Calculations on Al substituting for Si (site 3 of 4) in SiO2 (space group C2) (25% Al) with DFT (LDA) yield a cell spin magnetic moment of 1 μB and a largest single-site spin moment (m_max) of 0.318 μB.
Calculations on a Sb-on-Te substitution (site 1 of 4) in Cd5SeTe4 (space group R3m, no. 160) (25% Sb-doped) with DFT-r2SCAN (remark: doubtful) yield a cell spin magnetic moment of 0.173 μB and a largest single-site spin moment (m_max) of 0.057 μB.
With DFT-PBE, we obtain for an In-on-Ca substitution in cotunnite-type CaF2 (1/8 substitution) a cell spin magnetic moment of 1 μB and a largest single-site spin moment (m_max) of 0.485 μB.
Calculations on Ge substituting for P (site 1 of 3) in Al4P3Sb (space group R3m) (1 in 12) with DFT-r2SCAN (remark: doubtful: the moment doesn't fit the electron count, so bands are partly filled on this k-mesh) yield a cell spin magnetic moment of 0.541 μB and a largest single-site spin moment (m_max) of 0.058 μB.
With DFT-PBEsol, we obtain for a neutral N vacancy in Ge3N4 (space group I-43d) (28-atom cell) a cell spin magnetic moment of 0.925 μB and a largest single-site spin moment (m_max) of 0.106 μB.
Calculations on a Co-on-Ru substitution in TiNbRu2 (space group P4/mmm, no. 123) (1/16 substitution) with DFT-PBEsol yield a cell spin magnetic moment of 2.103 μB and a largest single-site spin moment (m_max) of 1.360 μB.
With HSEsol, we obtain for Al substituting for Sn (site 1 of 2) in SnGeSiN4 (space group Pm) (1 in 4) (remark: doubtful) a cell spin magnetic moment of 1 μB.
With DFT-PBE, we obtain for a Bi-on-Ti substitution in Sr3HfTi2O9 (space group Cmmm, no. 65) (1/4 substitution) a cell spin magnetic moment of 1 μB and a largest single-site spin moment (m_max) of 0.356 μB.